DFT results

With HSE06@PBE, we obtain for an ultrathin sheet of ordered InSe0.5S0.5 (space group P6_3mc, #186) (3 layers) (remark: doubtful) an electron affinity (EA) of 4.8 eV.
Calculations on the rock-salt lutetium(III) nitride(001) surface (11.9 Å film) with RPBE yield an IP of 2.8 eV.
With GGA-PBEsol, we obtain for the Eu_Rb defect (next to 4 As, 4 Ca, 4 Rb and 2 Sb) in Rb2Ca2AsSb (space group P4mm, #99) (under +1.5% of biaxial strain in the (001) plane, 1 in 8) a total spin moment per cell of 7.927 Bohr magnetons and a largest local spin magnetic moment μ_spin of 6.764 Bohr magnetons.
Calculations on the caesium hexafluoroarsenate(11-20) surface (space group R-3, #148) (11.1 Å film) with MS2 yield an IP of 9.5 eV.